Computed values

Crystal; Space group; System; Method; Remark; Formation enthalpy [eV]
SrZnBiH; P3m1; neutral H vacancy, 36-atom cell, from the pure elements; hybrid DFT (HSE06); doubtful: it includes the strain energy of another functional's geometry; 0.93